Relaxed structures from a DFT study of S on O's site next to Zn on Ga's site in Ga2O3 (C2/m); on the Ga site with 4 O at a mean 1.84 Å and the O site with 3 Ga at a mean 1.91 Å

They can include metastable forms, forms that only their symmetry keeps from distorting, and reference structures, such as a clean host or a free molecule. Many lattices were held, and may come from another functional. Learned potentials proposed many of the starting structures, and made any amorphous part.

A supercell with the defect (67 Ga, 101 O, 1 S and 1 Zn atoms, net moment 1 μB), relaxed in HSE06:
170
Lattice="-3.3507 -4.5598 -11.2842 -1.3888 -12.1593 5.641 -10.8679 6.0797 -5.6454" pbc="T T T"
Ga -13.524 1.518 -15.268
O -13.061 -4.56 -13.493
O -13.087 -1.51 -13.498
O -13.082 1.515 -13.491
Ga -10.173 -3.06 -12.928
Ga -10.179 -0.018 -12.941
O -9.176 -4.586 -12.665
O -9.189 -1.536 -12.647
Ga -13.402 -6.077 -12.329
Ga -13.403 -3.032 -12.345
Ga -13.41 0.002 -12.328
O -11.517 -6.078 -11.656
O -5.345 -4.528 -11.662
O -11.543 -3.01 -11.665
O -11.521 0.003 -11.648
O -7.329 -6.081 -11.111
O -13.575 -7.602 -10.923
O -13.577 -4.56 -10.924
O -7.439 -3.047 -10.912
O -13.581 -1.506 -10.925
Ga -5.551 -6.081 -10.266
Ga -11.679 -10.652 -10.231
Ga -11.727 -7.629 -10.216
Zn -9.004 -6.081 -10.234
Ga -11.727 -4.534 -10.22
Ga -5.55 -3.042 -10.249
Ga -11.685 -1.512 -10.24
Ga -11.684 1.521 -10.243
O -9.875 -7.713 -9.941
O -3.644 -6.078 -9.927
O -9.877 -4.449 -9.947
O -9.776 -1.508 -9.9
O -9.773 1.52 -9.91
Ga -8.786 -9.12 -9.602
Ga -8.787 -3.044 -9.61
Ga -8.785 0.002 -9.622
O -12.029 -12.173 -9.07
O -12.085 -9.157 -9.064
O -5.861 -7.594 -9.072
O -12.053 -6.081 -9.077
O -5.864 -4.566 -9.076
O -12.092 -3.006 -9.068
O -5.888 -1.522 -9.08
O -12.035 0.01 -9.08
O -12.006 3.042 -9.09
S -8.124 -6.085 -8.098
O -8.308 0.031 -7.853
O -8.317 -12.204 -7.843
O -8.332 -9.19 -7.818
O -8.334 -2.977 -7.828
Ga -5.436 -13.681 -7.301
Ga -5.44 -10.648 -7.298
Ga -11.566 -9.141 -7.312
Ga -5.418 -7.61 -7.287
Ga -11.561 -6.083 -7.318
Ga -5.417 -4.544 -7.293
Ga -11.577 -3.026 -7.314
Ga -5.44 -1.511 -7.308
Ga -11.577 0.006 -7.308
Ga -11.544 3.036 -7.319
O -4.445 -12.163 -7.012
O -10.579 -10.659 -7.003
O -4.446 -9.133 -7.004
O -10.574 -7.612 -7.017
O -4.458 -6.076 -6.995
O -10.58 -4.552 -7.02
O -4.443 -3.023 -7.01
O -10.584 -1.51 -7.011
O -10.567 1.513 -7.026
O -10.563 4.557 -7.03
Ga -8.669 -13.713 -6.674
Ga -8.662 -10.704 -6.689
Ga -2.526 -3.036 -6.701
Ga -8.667 -1.466 -6.699
Ga -8.664 1.534 -6.682
Ga -8.693 -7.734 -6.574
Ga -8.699 -4.432 -6.583
O -6.772 -13.682 -6.004
O -6.772 -10.653 -5.99
O -12.9 -9.124 -6.013
O -6.759 -7.624 -5.974
O -12.891 -6.077 -6.015
O -6.761 -4.538 -5.982
O -6.775 -1.509 -6.005
O -6.774 1.523 -5.998
O -8.829 -12.167 -5.273
O -8.826 -6.079 -5.257
O -2.704 -4.551 -5.279
O -2.684 -1.515 -5.308
O -8.833 0.008 -5.284
O -8.832 3.033 -5.272
O -8.83 -9.146 -5.234
O -8.836 -3.017 -5.247
Ga -6.935 -12.165 -4.59
Ga -6.917 -9.133 -4.562
Ga -13.062 -7.598 -4.606
Ga -6.939 -6.078 -4.567
Ga -6.922 -3.032 -4.584
Ga -6.937 0.011 -4.604
Ga -6.943 3.033 -4.579
O -5.027 -15.199 -4.27
O -5.025 -12.158 -4.267
O -5.015 -9.119 -4.253
O -11.149 -7.601 -4.283
O -5.03 -6.08 -4.257
O -11.148 -4.557 -4.279
O -5.023 -3.039 -4.277
O -11.161 -1.515 -4.268
O -5.03 0.002 -4.284
O -11.159 1.515 -4.271
Ga -4.045 -13.681 -3.98
Ga -4.037 -10.642 -3.971
Ga -10.188 -9.125 -3.951
Ga -4.031 -7.595 -3.965
Ga -10.172 -6.08 -3.969
Ga -4.04 -4.561 -3.983
Ga -10.188 -3.032 -3.956
Ga -4.033 -1.516 -4.036
Ga -10.17 0.002 -3.981
Ga -10.183 3.041 -3.988
O -7.299 -1.513 -3.46
O -7.272 -10.646 -3.424
O -7.277 -7.603 -3.419
O -7.272 -4.548 -3.419
O -7.279 1.51 -3.424
O -3.509 -1.524 -2.301
O -3.575 -13.676 -2.215
O -3.582 -10.635 -2.2
O -9.705 -9.113 -2.193
O -3.594 -7.588 -2.188
O -9.713 -6.086 -2.204
O -3.583 -4.564 -2.209
O -9.701 -3.036 -2.199
O -3.576 1.51 -2.216
Ga -6.859 -1.519 -1.699
Ga -6.819 -10.638 -1.649
Ga -6.822 -7.593 -1.644
Ga -6.821 -4.543 -1.636
O -5.831 -12.158 -1.372
O -5.836 -9.116 -1.363
O -5.841 -6.07 -1.356
O -11.947 -4.552 -1.386
O -5.828 -3.013 -1.379
Ga -3.914 -12.158 -1.057
Ga -10.047 -4.566 -1.05
Ga -3.875 -3.021 -1.107
Ga -3.872 -0.028 -1.11
Ga -3.925 -9.114 -1.041
Ga -10.049 -7.596 -1.033
Ga -3.935 -6.069 -1.025
O -2.035 -9.118 -0.358
O -8.164 -7.607 -0.352
O -2.04 -6.083 -0.358
O -8.187 -4.589 -0.372
O -1.998 -3.076 -0.374
O -4.085 -10.642 0.363
O -4.092 -7.604 0.375
O -10.225 -6.094 0.362
O -4.091 -4.556 0.377
Ga -2.195 -10.637 1.041
Ga -2.205 -4.563 1.042
Ga -2.206 -7.598 1.054
O -6.421 -9.128 1.375
O -6.422 -6.097 1.393
Ga -5.428 -10.642 1.653
Ga -5.433 -7.61 1.67
O -2.519 -12.156 2.195
O -2.533 -9.122 2.207
O -2.543 -6.081 2.213
Ga -2.057 -12.156 3.967
